Simulation summary

r2SCAN+rVV10 gives orthorhombic CdZnSnO4 (space group Imma, orthorhombic) a formation energy per atom of -1.62 eV atom⁻¹. PBEsol predicts that orthorhombic SrSn2 (space group Pnma, orthorhombic) has a formation energy per atom of -0.54 eV atom⁻¹. vdW-DF-C09 predicts that cubic BaSnO3 (space group Pm-3m) has a formation energy per atom of -2.57 eV atom⁻¹. LDA gives trigonal Y3AsS2 (space group P-3m1, trigonal) a formation energy per atom of -2.07 eV atom⁻¹. OFR2 predicts that D019 MoIr3 (remark: doubtful: it includes the strain energy of another functional's geometry) has a formation energy per atom of -0.35 eV atom⁻¹. PBEsol predicts that monoclinic Zr4Te3S (space group Pm, monoclinic) has a formation energy per atom of -1.07 eV atom⁻¹. HSE06 gives cubic Ta3Ir (space group Pm-3n, cubic) (remark: doubtful: it includes the strain energy of another functional's geometry) a formation energy per atom of -0.62 eV atom⁻¹. HSE06 predicts that rhombohedral La2InFeO6 (space group R-3, rhombohedral) (remark: not the ground state) has a formation energy per atom of -2.62 eV atom⁻¹. RPA@r2SCAN predicts that CaAuAs (space group P63mc) (remark: doubtful: it includes the strain energy of another functional's geometry) has a formation energy per atom of -0.89 eV atom⁻¹. HSE06 gives tetragonal MgCu2HfTe4 (space group I-42m, tetragonal) a formation energy per atom of -0.59 eV atom⁻¹. MACE-MPA-0 (machine-learned potential) gives monoclinic InGaAs2O8 (space group C2, monoclinic) a formation energy per atom of -1.58 eV atom⁻¹. AM05 predicts that monoclinic Tl2PbI2Cl2 (space group Cm, monoclinic) has a formation energy per atom of -0.84 eV atom⁻¹. SevenNet-l3i5+D3(BJ) (machine-learned potential) predicts that Sr2HfO4 (space group Pbam) has a formation energy per atom of -3.27 eV atom⁻¹. r2SCAN+SOC predicts that orthorhombic Cu2Ir (space group Cmcm, orthorhombic) has a formation energy per atom of 0.13 eV atom⁻¹. rVV10 gives triclinic NaAlP2Se3S3 (space group P1, triclinic) a formation energy per atom of -0.60 eV atom⁻¹. HSE06 predicts that Ru2Ni3Ag (space group P4/mmm) has a formation energy per atom of 0.33 eV atom⁻¹. r2SCAN predicts that Pt2NiZn (space group Cmmm) has a formation energy per atom of -0.36 eV atom⁻¹. r2SCAN+SOC gives tetragonal Ag3BiSe4 (space group I-42m, tetragonal) a formation energy per atom of -0.08 eV atom⁻¹. PBEsol gives tetragonal Ba2ZrHfO6 (space group P4/mmm, tetragonal) a formation energy per atom of -3.47 eV atom⁻¹. PBEsol gives tetragonal K2HgSnTe4 (space group I-42m, tetragonal) a formation energy per atom of -0.55 eV atom⁻¹. MS-B86bl predicts that orthorhombic K2PdO2 (space group Cmc21, orthorhombic) has a formation energy per atom of -0.94 eV atom⁻¹. PBEsol gives monoclinic K2GaScO4 (space group P2/m, monoclinic) a formation energy per atom of -2.27 eV atom⁻¹. optB86b-vdW predicts that CuGaAl (space group P4/nmm) has a formation energy per atom of -0.14 eV atom⁻¹. PET-OMat-S (machine-learned potential) predicts that tetragonal ZrNbSb (space group I4/mmm, tetragonal) has a formation energy per atom of -0.52 eV atom⁻¹.